DFT results

According to DFT-r2SCAN, ReO3-type CaHfF6 has a r2SCAN electronic dielectric constant of 1.88. According to DFT-r2SCAN, Cd2PI (space group P-42c, no. 112) has a r2SCAN electronic dielectric constant of 6.42.